Calculated properties

DFT (PBEsol) run on CaGe₂O₅ in P-1 finished: average ε∞ = 3.899, long-wavelength index of refraction (isotropic average) = 1.975
rev-vdW-DF2 run on Ta₂WSi₆ in C222 (remark: doubtful: it includes the strain energy of another functional's geometry) finished: enthalpy of formation = -0.4 eV/atom
r2SCAN meta-GGA run on Cd₃MgSeTe₃ in R3m finished: lowest zone-centre optic mode frequency (negative when imaginary) = 25.02 cm⁻¹
optB88-vdW run on TaRu₅ in P-62m finished: computed band gap Eg = 0.0 eV